Simulation summary

At the DFT (r2SCAN) level, the (010) surface of MnP-type FeP [Pnma] shows a surface formation energy of 1.94 J/m2. At the DFT (r2SCAN) level, the Rb4As2S5 (100) surface [No. 8] (another cut) shows a surface formation energy of 0.24 J/m2. At the DFT (r2SCAN) level, the Al3Mn (011) surface [No. 2] shows a surface formation energy of 1.19 J/m2. At the DFT (r2SCAN) level, the Ga6Fe6Ca (110) surface [No. 71] shows a surface formation energy of 1.56 J/m2. At the DFT (r2SCAN) level, the sodium dititanate (001) surface [No. 12] shows a surface formation energy of 0.45 J/m2. At the r2SCAN+U level, the (100) surface of sarcopside-type Ni3(PO4)2 [P21/c] shows a surface formation energy of 0.60 J/m2. At the DFT (r2SCAN) level, the Mo2Ca3O7 (100) surface [No. 36] shows a surface formation energy of 0.90 J/m2. At the DFT (r2SCAN) level, the A15 PtNb3 (111) surface [No. 223] shows a surface formation energy of 2.57 J/m2.